DFT results

(2×1)-reconstructed Si(100) surface with each dimer atom capped by a single H, etch step H2O2(g) → H2O (near the surface, with no covalent bond to it) + O (on the site's own Si and its neighbour Si), with the surface's Si-Si parted (the first reaction of H2O2 near the Si-O back bond of (*O)(*Si)(*SiH)SiH; O inserted in one of its back bonds), computational cell spanning 1.18 nm² in the surface plane by transition-state theory on RPBE//r2SCAN+rVV10 (remark: r2SCAN+rVV10 missed its lab check on barriers; another bond may react more easily) → log10 of the elementary-step rate per free surface site in s⁻¹ from the gas at p = 1 Torr and T = 25 °C -7.2, log10 of the elementary-step rate per free surface site in s⁻¹ from the gas at p = 1 Torr and T = 250 °C -3.1, log10 of the elementary-step rate per free surface site in s⁻¹ from the gas at p = 1 Torr and T = 600 °C -0.7